rhombohedral ScLaO2 [R-3m]; DFT (PBEsol); shear modulus (Hill average) 44.01 GPa; Young's modulus (Hill average) 116.1 GPa; elastic constant C11 152.8 GPa; elastic constant C12 64.21 GPa; elastic constant C13 81.14 GPa; elastic constant C33 223.6 GPa
TiW [Imma]; LAK; volume 17 Å³ per atom
tetragonal K2RbFrOBr2 [I4mm]; DFT (PBEsol); shear modulus (Hill average) 6.51 GPa; Young's modulus (Hill average) 16.99 GPa; elastic constant C11 33.95 GPa; elastic constant C12 9.50 GPa; elastic constant C13 5.92 GPa
rhombohedral Ba3SiSeS3O [R3m]; WC (remark: doubtful: it includes the strain energy of another functional's geometry); formation energy -1.9 eV per atom
orthorhombic In2Al2PAsSb2 [Fmm2], -2% uniaxial strain along [100]; PET-OMat-S (machine-learned potential); volume 29 Å³ per atom
cubic ZrZn2O4 [Fd-3m]; PET-MAD-S 1.6 (machine-learned potential); shear modulus (Hill average) 52.13 GPa; Young's modulus (Hill average) 141.7 GPa; elastic constant C11 203.1 GPa; elastic constant C12 149.4 GPa; elastic constant C44 81.11 GPa; Poisson's ratio (Hill average) 0.359
trigonal Bi2SrO6 [P-31m]; r2SCAN+D4; mean electronic relative permittivity 4.058; long-wavelength refractive index (mean over directions) 2.014
scheelite-type HfGeO4; AM05; calculated band gap 3.9 eV
tetragonal Cu2BaP2 [I4/mmm]; r2SCAN meta-GGA; lattice constant a 3.986 Å; lattice constant c 12.12 Å; density 5.630 g/cm³; mean distance to the nearest neighbour 2.541 Å
Y2H2O2SeS [Pm], on the lattice of In2H2O2SeS; r2SCAN meta-GGA (remark: without LO-TO splitting); highest zone-center phonon 3413 cm⁻¹
orthorhombic AlIn4PAs4 [Imm2]; PET-OMat-S (machine-learned potential); lowest optical phonon at the zone centre (negative if imaginary) 44.92 cm⁻¹
rhombohedral PtSnTiS6 [R3]; r2SCAN+D3(BJ) (remark: without LO-TO splitting); highest zone-center phonon 336 cm⁻¹
monoclinic C6Br4O6Ru2 [C2/m], at 0.5 GPa; PET-OMat-S+D3(BJ) (machine-learned potential) (remark: without LO-TO splitting); highest zone-center phonon 2131 cm⁻¹
CsRbK2Au2Sb2 [Pm]; r2SCAN-L (remark: doubtful: it includes the strain energy of another functional's geometry); formation energy -0.6 eV per atom
cubic antiperovskite Mg3NSb, at 10 GPa; DFT (PBEsol); volume 15 Å³ per atom
orthorhombic Al3Ga2N5 [Imm2]; PBEsol+D3 (remark: doubtful: it includes the strain energy of another functional's geometry); formation energy -1.3 eV per atom
rhombohedral In4GaAs2Bi3 [R3m]; HSE06 hybrid DFT; calculated band gap 0.0 eV
tetragonal Al2WTi3 [P4/mmm]; PET-MAD-S 1.6 (machine-learned potential) (remark: without LO-TO splitting); highest zone-center phonon 339 cm⁻¹
trigonal AlGa3N2Sb2 [P3m1]; MN12-SX; calculated band gap 0.0 eV
rhombohedral Pd4Mo [R-3m], +0.75% biaxial strain in the (0001) plane; SevenNet-0 (machine-learned potential); energy relative to the unstrained cell 1.610 meV/atom; mean in-plane stress, positive in tension 2.190 GPa
AgAlSiSe4 [I-4]; HSE06 hybrid DFT; calculated band gap 2.9 eV
V2AlC MAX phase [P63/mmc], -1.5% biaxial strain in the (10-10) plane; optPBE-vdW; density of states within about 0.2 eV of the Fermi level 0.578 states/eV per atom; energy relative to the unstrained cell 6.513 meV/atom; mean in-plane stress, positive in tension -5.817 GPa
orthorhombic PtCaGe [Imm2], at 4.5 GPa; HSEsol; calculated band gap 0.0 eV
rhombohedral Ga2Zn2MgO6 [R3m]; r2SCAN meta-GGA; calculated band gap 2.0 eV
monoclinic LiRb3Cs2F6 [C2]; DFT (PBEsol); lowest optical phonon at the zone centre (negative if imaginary) -116.1 cm⁻¹; mean electronic relative permittivity 2.216; long-wavelength refractive index (mean over directions) 1.489
triclinic AlSn3Ca2 [P1]; optB88-vdW; density of states within about 0.4 eV of the Fermi level 0.470 states/eV per atom
orthorhombic AgLi2PSe2S2 [Fmm2]; DFT (PBEsol); longitudinal speed of sound in a polycrystal 3.836 km/s; transverse speed of sound in a polycrystal 1.798 km/s; elastic Debye temperature 218.8 K
orthorhombic SnGe [Imm2], +3.38% shear strain between [010] and [100]; GFN1-xTB (tight binding) (remark: without LO-TO splitting); highest zone-center phonon 254 cm⁻¹
orthorhombic Sr4SSe3 [Pmmm]; r2SCAN meta-GGA; lattice constant a 4.393 Å; lattice constant b 6.221 Å; lattice constant c 8.795 Å; density 4.279 g/cm³; mean distance to the nearest neighbour 3.088 Å
monoclinic Bi2In4Sr [C2/m]; HSE06 hybrid DFT; volume 30 Å³ per atom
rhombohedral Sc2SeTe2 [R-3m], +2.25% shear strain between [1-100] and [11-20]; r2SCAN+rVV10; mean distance to the nearest neighbour 2.817 Å; shortest distance from Sc to its first shell of neighbours 2.811 Å; longest distance from Sc to its first shell of neighbours 2.892 Å
orthorhombic Li4K2PSb [Pmm2]; optPBE-vdW; volume 25 Å³ per atom